Calculated properties

1. TaO(PO4) (P4/n): G0W0 with spin-orbit coupling calculated bandgap 6.32 eV
2. Sn2OBr2 (C2/m): hybrid DFT (HSE06) calculated bandgap 3.02 eV